DFT results

baddeleyite-type hafnium(IV) oxide, Fe(i) center, μ_tot(q = +2) = 4 μB, μ_tot(q = +1) = 3 μB | DD-r2SCAN (remark: such values missed their lab check) | photoluminescence linewidth at 0 K for recombination of a conduction-band electron with the defect in charge state +2 0.51 eV
alpha-quartz SiO2 [P3221], C on O's site next to interstitial K, net spin 1 μB at charge 0 and 0 μB at charge -1 | DD-r2SCAN (remark: such values missed their lab check) | photoluminescence linewidth at 0 K for recombination of a conduction-band electron with the defect in charge state 0 0.70 eV | photoluminescence linewidth at 0 K for recombination of a valence-band hole with the defect in charge state -1 0.71 eV
A-lanthanum sesquioxide, C(O) center, net magnetization 0 μB (q = +4), 1 μB (q = +3), metastable geometry for q = +4 | DD-r2SCAN (remark: one charge is never the lowest (negative U); the host also self-traps holes; such values missed their lab check) | photoluminescence linewidth at 0 K for recombination of a valence-band hole with the defect in charge state +3 0.52 eV
w-aluminium nitride, Sr(Al) center, μ_tot(q = 0) = 1 μB, μ_tot(q = -1) = 0 μB | DD-r2SCAN (remark: such values missed their lab check) | photoluminescence linewidth at 0 K for recombination of a conduction-band electron with the defect in charge state 0 0.52 eV | photoluminescence linewidth at 0 K for recombination of a valence-band hole with the defect in charge state -1 0.49 eV
4H-carborundum, Mg(Si)–H(i), k configuration on the Si sublattice, M(q = 0) = 1 μ_B, M(q = -1) = 0 μ_B | DD-r2SCAN (remark: such values missed their lab check) | photoluminescence linewidth at 0 K for recombination of a conduction-band electron with the defect in charge state 0 0.42 eV | photoluminescence linewidth at 0 K for recombination of a valence-band hole with the defect in charge state -1 0.32 eV
diamond cubic elemental silicon [Fd-3m], N(Si)–S(Si), μ_tot(q = +1) = 0 μB, μ_tot(q = 0) = 1 μB | DD-r2SCAN (remark: depends on the cell's size; such values missed their lab check) | photoluminescence linewidth at 0 K for recombination of a conduction-band electron with the defect in charge state +1 0.05 eV | photoluminescence linewidth at 0 K for recombination of a valence-band hole with the defect in charge state 0 0.06 eV
corundum (aluminum(III) oxide), C(Al)–V(O), μ_tot(q = -1) = 2 μB, μ_tot(q = -2) = 1 μB | DD-r2SCAN (remark: the same atoms are lower as another defect; it has rearranged away from the named sites; such values missed their lab check) | photoluminescence linewidth at 0 K for recombination of a conduction-band electron with the defect in charge state -1 0.92 eV | photoluminescence linewidth at 0 K for recombination of a valence-band hole with the defect in charge state -2 0.89 eV
beta-Ga2O3 [C2/m], Rh on Ga's site, on the Ga site with 6 O neighbours at a mean 2.00 Å, net spin 2 μB at charge +2 and 1 μB at charge +1 | DD-r2SCAN (remark: such values missed their lab check) | photoluminescence linewidth at 0 K for recombination of a conduction-band electron with the defect in charge state +2 0.50 eV